First-principles data

When the (001) surface of Ba2GeO4 (space group I4/mmm) (12.9 Å film) is calculated with PBEsol, the γ_surf is 0.36 J/m². We ran optB86b-vdW on a substitutional Sb impurity at the Nb site in palmierite-type Ba3Nb2O8 (1 out of 4) (remark: doubtful: it includes the strain energy of another functional's geometry) and found that its ΔE_sub is 4.70 eV. When a substitutional Cl impurity at the C site in Hf4TiC2N3 (space group Immm) (1 out of 6) is calculated with r2SCAN, the lattice constant a is 3.234 Å, the unit-cell edge length b is 4.576 Å, the c-axis length is 16.14 Å, the mean dopant-site bond length (CN = 6) is 2.523 Å and the atomic volume change ΔΩ/Ω_0 is 2.983 %. When a thin (100)-oriented layer of BaRuIrAs2 (thickness ≈ 8 Å, Rh substituted for the outermost Ru) is calculated with PBEsol, the N(E) within ~0.2 eV of E_F is 0.551 states/eV per atom. When a substitutional Cd impurity at the In site in ZnIn2 (space group Fm-3m) (1 out of 16) is calculated with PET-MAD-S 1.6 (machine-learned potential), the ΔE_sub is -0.07 eV. When Cu2InAlTe4(100) (space group I-4) (film thickness 12.2 Å) is calculated with HISS+SOC, the calculated band gap is 1.87 eV. We ran HSE06 on a substitutional Sr impurity at the Y site in YLuO3 (space group R-3) (1 out of 6) and found that its calculated maximum gap around the Fermi energy is 5.032 eV, its calculated energy separation between the highest filled and lowest empty states is 0.547 eV, its total magnetic moment per cell is 1 μB and its largest single-site spin moment (m_max) is 0.312 μB. We ran HSE12s on CsGeBiBr6(11-20) (space group P312) (film thickness 14.5 Å) (remark: doubtful: it includes the strain energy of another functional's geometry) and found that its γ_surf is 0.09 J/m². We ran r2SCAN on the (311) surface of IrPt3 (space group Pm-3m) (11.7 Å film) and found that its work function Φ is 5.53 eV. When Ag5Cu2Al7 (space group P-6m2) is calculated with r2SCAN, the lattice constant a is 2.885 Å and the c-axis length is 30.22 Å. We ran r2SCAN on a neutral O monovacancy in La2Sc2In2O (space group I4/mmm) (35-site supercell, all Δμ = 0 relative to the elemental phases) and found that its ΔE_f is 6.65 eV. When a neutral As-on-Al antisite (site 7 of 7) in Al7P4As2Sb (space group R3m) (56-atom cell, from the pure elements) is calculated with PET-OMat-S (machine-learned potential), the ΔE_f is 2.22 eV. When a neutral La interstitial in La3SnO2 (space group I4/mmm) (30-atom cell, from the pure elements) is calculated with r2SCAN+SOC (remark: doubtful: it includes the strain energy of another functional's geometry), the ΔE_f is 3.41 eV. We ran PET-MAD-S 1.6 (machine-learned potential) on a neutral Mg monovacancy (next to 5 Al, 5 Mg and 2 Sr) in SrMg7Al5 (space group Cm) (26-site supercell, all Δμ = 0 relative to the elemental phases) and found that its ΔE_f is 0.94 eV. We ran PBEsol on Cu6Hf2ZrAs6 (space group P-31m) and found that its N(E) within ~0.4 eV of E_F is 0.206 states/eV per atom and its mixing enthalpy with respect to P-3m1 Cu2HfAs2 and P-3m1 Cu2ZrAs2 is 0.249 meV/atom. We ran r2SCAN on EuIn4(100) (space group C2/m) (film thickness 11.1 Å) and found that its γ_surf is 0.64 J/m².